DFT results

amorphous InGaZnO4 with a low mass density of 4.75 g cm⁻³, In atom (bonded to 6 O; 3.78 Å from the defect) at an O vacancy holding one H (charge +1; as H on metal; the missing O was bonded to 2 Ga and 1 Zn; nearest metals Ga at 1.7 Å, Ga at 1.9 Å, Zn at 2.3 Å, Ga at 3.6 Å and In at 3.8 Å)
functional: r2SCAN
remark: not checked against measurements; a learned potential made the glass; without the cell's charged background, about 0.2 eV higher per unit of positive charge; with the core hole its sign may differ
initial-state indium 1s core-electron binding energy minus its mean value in the film without defects: 0.03 eV
initial-state chemical shift of the In 1s XPS binding energy from the same atom's defect-free value: 0.16 eV

bare Cu2O(111) surface, ordered monolayer of the carboxylic acid C9H18O2 (R-COOH → RCOO* + H*, R = octyl, H* on a surface anion), 4.84 molecules per square nanometre, with 3 in the computational cell
functional: BEEF-vdW on rev-vdW-DF2 geometries
remark: this kind of calculation missed its lab check; such changes were mostly too negative; a non-stoichiometric surface may be more stable; not every molecule is bonded to the surface; protons moved, so the layer isn't quite the equation's product; includes a rearrangement of the surface
work function change upon coating (vacuum level shift, no band bending): -1.40 eV

ring opening of SiF2O(SiH2O), a cluster model of strained SiO2, by HF2⁻ in aqueous solution at the Si–O bond of SiF2-O, associative attack at 1 molar etchant, with 3 more water molecules included explicitly
functional: DLPNO-CCSD(T)/CBS//B3LYP-D4 plus ωB97M-V/SMD solvation
remark: this method missed its lab check
G(reactant complex) − G(separated reactants) at 25 °C: 26.8 kJ mol⁻¹
Gibbs free energy of the first intermediate (adduct) relative to the separated reactants at 25 °C: -26.3 kJ mol⁻¹
free energy of the second transition state (2 hydrogen transfers) with respect to the isolated reactants at 25 °C: -22.0 kJ mol⁻¹
relative free energy at 25 °C of the adduct formed as the second intermediate, with the sum of the isolated reactants set to zero: -47.0 kJ mol⁻¹
Gibbs energy of the third transition state relative to the separated reactants (Si-F forms, Si-O breaks and 4 H transfers, 25 °C): -2.8 kJ/mol
Gibbs free energy change from the separated reactants to the product complex at 25 °C: -147.5 kJ mol⁻¹

monoclinic arsenic triselenide, N_i
functional: DD-RSH-CAM
shortest N–Se bond length, q = -1: 1.84 Å

HF2⁻-induced rupture of the Si–Si bond in the model SiGe cluster SiH2(OH)-Si(SiH3)2GeH3 in water, associative attack at 1 molar etchant, with 3 more water molecules included explicitly
functional: ωB97M-V/SMD//B3LYP-D4
remark: this method missed its lab check; no saddle was found, so a constrained structure stands in for it
Gibbs free energy of the first transition state (Si-O bond formation and 2 H transfers) relative to the separated reactants at 25 °C: 74.7 kJ mol⁻¹

an adatom of Na on free-standing monolayer 1T-SnS2
functional: rev-vdW-DF2
q at E_F = E_VBM + E_g/2: 1 e

anatase titanium dioxide, Vac_O–Al_Ti complex, charge +2, spin 1/2, about C1 symmetry, nucleus: O with 3 Ti at 1.90 to 2.03 Å, 2.7 Å from the atom with the most spin
functional: r²SCAN on HSE06 geometries
remark: the defect's images may have set the spin's place; in a test radical the isotropic part was over 25% off the all-electron value
¹⁷O A_iso: -12.2 MHz
anisotropic part b of the ¹⁷O hyperfine interaction (A∥ = a_iso + 2b): -9.41 MHz

amorphous Ga2O3, Ga atom (bonded to 5 O at 1.90 to 1.97 Å), defect-free, quenched sample 4
functional: r2SCAN
remark: such values missed their lab check; a learned potential made the glass
nuclear quadrupole coupling constant C_Q of ⁷¹Ga: -14.6 MHz
EFG asymmetry parameter η: 0.89

baddeleyite-type hafnium oxide, N_O–Al_Hf complex, charge +3, spin 1/2, on the O site with 3 Hf at a mean 2.08 Å, about C1 symmetry, nucleus: Al with 4 O at 1.81 to 1.89 Å and 1 N at 1.92 Å, part of the defect, 1.92 Å from the atom with the most spin
functional: PBEsol on HSE06 geometries
e²qQ/h of ²⁷Al: 10.9 MHz
Voronoi spin population of the atom: 0.013 electrons

gas-phase ion-pair formation e⁻ + SnF4(SMe2) → SnF3(SMe2)⁺ + F⁻ + e⁻
functional: PBE0-D3(BJ)//ωB97X-D3(BJ)
remark: not checked against measurements
reaction threshold energy from thermochemistry at 0 K: 8.69 eV

coherent epitaxial Al film on W(100), 2 atomic layers
functional: r²SCAN+rVV10
remark: the slab's magnetism may be an artefact
surface work function: 4.32 eV
closest film–substrate contact to W, first film layer: 2.67 Å
Bader charge per atom in the first layer: 1.09 e
absolute Hirshfeld spin moment per atom of the top layer: 0.00 Bohr magnetons

Cu (Fm-3m), Ag-O pair (Ag on Cu's site and interstitial O), 108-site supercell, 4.03 Å apart, sharing 1 host neighbour, O beside 6 Cu
functional: r2SCAN
closest O-Cu contact: 1.96 Å

the gas-phase ion-pair formation e⁻ + Bi(OH)2 → Bi(OH)⁺ + OH⁻ + e⁻
functional: ωB97M-V//ωB97X-D3(BJ)
remark: not checked against measurements
reaction threshold energy from thermochemistry at 0 K: 8.81 eV

H2S/H:4H-SiC(000-1), with each top-layer C bonded to a single H, molecularly adsorbed at 1.02 per nm²
functional: r²SCAN+rVV10
E_def(surface): 0.00 eV
adsorbate deformation energy: 0.00 eV
interaction energy of the deformed adsorbate and surface: -0.15 eV
adsorption energy contribution from nonlocal vdW correlation: -0.11 eV
ΔZPE of adsorption: 0.03 eV
highest adsorbate harmonic frequency: 2697 cm-1

interstitial H in amorphous In-Zn oxide (In:Zn = 1:3), mean over samples
functional: HSE06 (relaxed in HSE06) + transition-state theory with r²SCAN prefactors
remark: a learned potential made the glass; the activation energy is too high, to judge by measurements
log D (base 10, D in cm²/s) at 100 °C with E_F pinned at the CBM and trapping in the -1 charge state: -18.9
log D (base 10, D in cm²/s) at 200 °C with E_F pinned at the CBM and trapping in the -1 charge state: -15.1
log D (base 10, D in cm²/s) at 300 °C with E_F pinned at the CBM and trapping in the -1 charge state: -12.7
log D (base 10, D in cm²/s) at 400 °C with E_F pinned at the CBM and trapping in the -1 charge state: -11.0

Σ35 (513)[11-2] symmetric tilt grain boundary in fcc Al
functional: PBEsol
remark: the same calculation in r2SCAN missed its lab check
grain boundary energy per unit area: 0.481 J m-2

aqueous complexation reaction [Y(H2O)8]³⁺ + NO3⁻ = [Y(NO3)(H2O)7]²⁺ + H2O, ligand, in any protonation state: nitrate
functional: ωB97M-V/C-PCM//B3LYP-D4 with no outer waters
remark: the same calculation in ωB97M-V/SMD missed its lab check
log10 of the stability constant at 25 °C: 5.9

a Si dangling bond (backed by three Si) near the interface of HfO2 on Si(001), 0.6 Å into the Si from interface 1, the upper (001) face of Si against HfO2, total charge 0, reaction: Si-H → H in one of that atom's back bonds
functional: HISS + transition-state theory with a kT/h prefactor
remark: one path at one site in one model; the same calculation in HSE06 missed its lab check
order of magnitude, log10(k/s⁻¹), of the forward rate with zero-point vibrational energy correction at 125 °C: -7.2
order of magnitude, log10(k/s⁻¹), of the forward rate with zero-point vibrational energy correction at 400 °C: 1.3

GaPd2 (Pnma, orthorhombic), DFT-r2SCAN optimised structure, b_0 < a_0 < c_0
functional: HSE06
Fermi velocity averaged over the Fermi surface: 7.43 ×10⁵ m/s

the gas-phase ion-pair formation e⁻ + IrOCl2 → IrOCl⁺ + Cl⁻ + e⁻
functional: PBE0-D3(BJ)//ωB97X-D3(BJ)
remark: not checked against measurements
reaction threshold energy from thermochemistry at 0 K: 9.63 eV

fluorinated bixbyite In2O3(111), with 3.4 F per nm², ligand transfer F* + HCl → Cl* + HF, which hands Cl to a top In atom (originally bonded to 3 O and 3 F), 1.78 nm² cell
functional: r²SCAN+rVV10
remark: this method missed its lab check on barriers; a barrierless path may exist
activation energy E_a, referenced to the adsorbed state: 0.31 eV
relative energy of the transition state, with the separated reactants as zero: 0.09 eV
backward barrier from the adsorbed product state: 1.58 eV
max_(i<j) (E_j − E_i) along the reaction path, including desorption: 1.10 eV

EtSH adsorbed on AlN(0001), with NH2 on three in four of the top Al atoms and NH3 on the rest, molecularly adsorbed at 1.00 per nm²
functional: ωB97M-V//r²SCAN+rVV10
remark: not checked against measurements; the slab has an unscreened polarization field
adsorption energy, defined as E(adsorbate/surface) − E(surface) − E(free adsorbate): -0.40 eV

gaseous WCl5(NCMe)⁻, anion of: (acetonitrile)pentachlorotungsten
functional: ωB97M-V//ωB97X-D3(BJ)
2S+1 (ground state): 3

tetragonal (P42/nmc) ZrO2 doped with 12.5 cation% Ce clustered on neighboring cation sites, fully relaxed Zr28Ce4O64 supercell
functional: LDA
remark: the same calculation in r2SCAN+rVV10 missed its lab check
average clamped static dielectric constant: 40.1
smallest eigenvalue of the static ε_r tensor at zero strain change: 22.2
middle principal static relative permittivity at fixed strain: 48.7
ε_max^S (static, largest principal value): 49.4